Crystal & Symmetry & System & Theory & Vacuum work function [eV] \\
\hline
B2 ScPt & Pm-3m & (111) surface & DFT-r2SCAN & 3.55 \\
Zr3Cd & Pm-3m & (110) surface & DFT-r2SCAN & 3.85 \\
Ni$_{2}$ZnAl$_{2}$ & P$\bar{3}$m1, No. 164 & (0001) surface, spin polarization neglected & DFT-r2SCAN & 4.40 \\
YOs$_{2}$ & Fd$\bar{3}$m, No. 227 & (111) surface & DFT-r2SCAN & 2.66 \\
MgPd$_{2}$Si$_{2}$ & I4/mmm, No. 139 & (112) surface & DFT-r2SCAN & 4.57 \\
HfNbOs$_{2}$ & Fm$\bar{3}$m, No. 225 & (110) surface & DFT-r2SCAN & 4.50 \\
cubic Laves phase LuCo2 & Fd-3m & (111) surface & DFT-r2SCAN & 2.83 \\
D022 TiAl$_{3}$ & - & (101) surface & DFT-r2SCAN & 4.38 \\